When Ca2InTaO6 in P21/c is calculated with DFT (r2SCAN), the mean atomic volume is 12 Å3/atom.
We ran HSEsol on RuIn₃₂As₇P₂₄ in P1 and found that its mean atomic volume is 25 Å3/atom.
We ran r2SCAN+rVV10 on α-strontium monoaluminate (001) (atoms: as cut) (remark: from the mean of two faces 1.7 eV apart) and found that its semi-local DFT ionization potential (IP) is 5.24 eV and its CBM depth below vacuum (semi-local functional) is 0.35 eV.
When BaCaGaF₇ in P2/c is calculated with DFT (r2SCAN), the density is 4.54 g/cm3, the decomposition energy (negative if stable) is -3 meV per atom and the cohesive energy of the solid is 5.06 eV/atom.